cesium copper oxide Cs$_3$Cu$_5$O$_4$ in #14
functional: r2SCAN+U
net magnetization: 0.00 μ_B/atom

CuBe2BS4 in I-42m
functional: DFT (r2SCAN)
E$_{form}$: -0.83 eV atom⁻¹

tin oxide Sn$_{16}$O$_{31}$ in #42, gap: G0W0, wavelength: 589, thickness: 500
functional: an independent-particle absorption spectrum (r2SCAN, shifted to G0W0's gap)
theoretical absorption onset relative to the band gap: 0.23 eV
refractive index n (λ = 589 nm): 2.28
birefringence Δn at 589 nm: 0.233

Al$_4$Ge$_3$Os$_8$Si$_6$(001) surface in #15
functional: DFT (r2SCAN)
remark: may be polar
surface energy per unit area: 2.03 J/m2

lutetium copper tantalum oxide LuCu$_6$Ta$_7$O$_{22}$ in #5
functional: DFT (r2SCAN)
B$_0$: 213 GPa

In3Te4 in R-3m, spin-orbit: if heavy
functional: Eliashberg theory (on r2SCAN's linear response, with PBEsol's spin-orbit correction)
superconducting transition temperature from isotropic Eliashberg theory: 0.9 K
anisotropic Eliashberg T$_c$ (r2SCAN, with any spin-orbit correction): 0.9 K
electron-phonon mass enhancement parameter λ: 0.62
r2SCAN logarithmically averaged phonon energy ħω_log, with the spin-orbit coupling correction if any: 4.9 meV
γ (r2SCAN, with SOC correction if any): 4.98 mJ/(mol K²)
defect-free London length λ$_L$ calculated with r2SCAN, including the spin-orbit correction if any: 82 nm
measured: superconducting temperature 1.25 K

cobalt beryllium silicide Co$_2$BeSi in #225, (331) surface
functional: DFT (r2SCAN)
workfunction: 4.75 eV

ZrRhIn intermetallic in #189
functional: phonons alone in r2SCAN, at 300 K
r2SCAN electron mean free path at 300 K: 2.3 nm

hexagonal cadmium telluride(10$\bar{1}$0) surface
functional: DFT (r2SCAN)
surface energy per unit area: 0.23 J/m2

nickel tin arsenide Ni$_2$SnAs in #187
functional: DFT (r2SCAN)
theoretical E$_g$: 0.00 eV

CaNa$_8$O$_{12}$PdSc$_4$ in #2
functional: r2SCAN+rVV10
net magnetization: 0.00 μ_B/atom

rhombohedral AuAs2Te2 in No. 166
functional: r2SCAN+rVV10
net magnetization: 0.00 μ_B/atom

gamma-NaAsSe2 in Pc
functional: r2SCAN+rVV10
crystal density: 4.16 g/cm3
decomposition energy (negative if stable): -32 meV/atom
cohesive energy per atom: 3.04 eV atom⁻¹

potassium palladium fluoride KPdF$_5$ in #19
functional: DFT (r2SCAN)
E$_{form}$: -2.02 eV atom⁻¹

STe$_3$ in #152, temperature: 300, carriers: electrons, doping: 19
functional: DFT (r2SCAN)
AMSET electron mobility along the second-best axis at 300 K: 77 cm²/Vs
relative contribution of polar optical phonons to electron scattering in the pure crystal at 300 K: 79 %
intrinsic electron–polar-phonon scattering rate at 300 K: 29.4 per ps
electron drift mobility μ computed using AMSET at a carrier density of 10¹⁹ cm⁻³ and 300 K: 67 cm²/Vs
AMSET n-type conductivity at 300 K for n = 10¹⁹ cm⁻³: 107 S/cm
peak n-type thermoelectric power factor S²σ at 300 K along the most favorable axis, from AMSET: 17.6 μW/(cm K²)

dysprosium oxide in #164
functional: DD-r2SCANH
remark: 4f levels left out
lowest direct band-to-band transition energy minus band gap in DD-r2SCANH: 0.31 eV